Calculated properties

## H segregated at the Σ9 (221)[1-10] symmetric tilt grain boundary in fcc Ir, area per solute atom of 0.89 nm²
r²SCAN results
remark: only its sign was checked against measurements
Rice-Wang embrittlement energy per solute atom, signed negative for embrittlers and positive for cohesion enhancers, solute not redistributed after cleavage: -0.79 eV
ΔW_sep per unit area, no solute redistribution after cleavage: -0.14 J/m^2